First-principles data

HSE03 gives CsKUBr$_{6}$ (cesium potassium uranium bromide) (No. 216) (ε$_{biax}$ = +0.5% in the (111) plane) (remark: doubtful: the cells may be in different spin or electronic states, so their differences needn't come from the stated change) a maximum atom-resolved spin moment of 2.043 Bohr magnetons.
r2SCAN meta-GGA gives Sr$_{2}$RuAlO$_{6}$ (strontium ruthenium aluminum oxide) (No. 225) (+2% biaxial strain parallel to (001), zero out-of-plane strain) (remark: not the ground state) a maximum atom-resolved spin moment of 1.975 Bohr magnetons, an energy relative to the unstrained structure of 11.12 meV atom⁻¹ and a mean biaxial stress (tension positive) of 7.737 GPa.
r2SCAN meta-GGA gives BaVS3 (Pm-3m) (remark: doubtful) a maximum atom-resolved spin moment of 1.213 Bohr magnetons.
HSE06 hybrid DFT gives Ba3Fe3Si2TaO14 (P321) (spins parallel) a maximum atom-resolved spin moment of 4.153 Bohr magnetons.
HSE12s predicts that ordered CeSeBr$_{0.5}$Cl$_{0.5}$ (No. 115) (+2% [001] uniaxial strain) has a maximum atom-resolved spin moment of 0.984 Bohr magnetons.
r2SCAN meta-GGA predicts that C14H24N2NiO15P4 (C2/c) (+2% biaxial strain in the (001) plane) has a maximum atom-resolved spin moment of 1.687 Bohr magnetons.
PBEsol+U gives Na$_{2}$HgMnCl$_{6}$ (sodium mercury manganese chloride) (No. 146) (magnetic ordering: ferromagnetic) a maximum atom-resolved spin moment of 4.464 Bohr magnetons.
PBE+U gives CoVO$_{3}$F (No. 36) a maximum atom-resolved spin moment of 3.020 Bohr magnetons.
LDA+U predicts that FeOCl (No. 13) has a maximum atom-resolved spin moment of 3.979 Bohr magnetons.
r²SCAN+SOC gives Ce$_{2}$Li$_{2}$O$_{2}$TeS (No. 74) a maximum atom-resolved spin moment of 0.928 Bohr magnetons and a largest orbital moment magnitude on any atom of 0.209 Bohr magnetons.
HSE06+D3(BJ) gives ordered VNbS$_{2.5}$Se$_{1.5}$ (No. 6) (magnetic ordering: ferromagnetic) a maximum atom-resolved spin moment of 1.672 Bohr magnetons.
DFT (PBEsol) predicts that Ba$_{2}$UCu$_{2}$S$_{5}$ (barium uranium copper sulfide) (No. 12) has a maximum atom-resolved spin moment of 1.739 Bohr magnetons.
rev-vdW-DF2 predicts that HoSCl (No. 59) (pressurized to 8 GPa) (remark: doubtful: the cells may be in different spin or electronic states, so their differences needn't come from the stated change) has a maximum atom-resolved spin moment of 3.741 Bohr magnetons.
r²SCAN+D3(BJ) predicts that C$_{14}$H$_{8}$Fe$_{2}$N$_{6}$O$_{4}$S$_{4}$ (No. 2) (pressurized to 4 GPa) has a maximum atom-resolved spin moment of 1.916 Bohr magnetons.
vdW-DF-C09 gives OsS$_{2}$Cl$_{12}$ (No. 12) (at the lattice parameters of OsS$_{2}$Br$_{12}$) a maximum atom-resolved spin moment of 1.313 Bohr magnetons.
revTPSS gives MnSeO$_{4}$ (No. 63) (-2.25% biaxial strain parallel to (001), zero out-of-plane strain) a maximum atom-resolved spin moment of 4.455 Bohr magnetons. When unstrained MnSeO4 (α, NiSO4 type, Cmcm) is measured, the ordered moment is 4.76 μB (for Mn, 5 K, neutron diffraction).